Simulation summary

InAl3N4 in P3m1 ((0001) in-plane biaxial strain of -1%) was studied in DFT-PBE, where its ΔE vs. the undeformed cell equals 2.709 meV/atom and its half-trace of the in-plane stress tensor (compression negative) equals -3.693 GPa.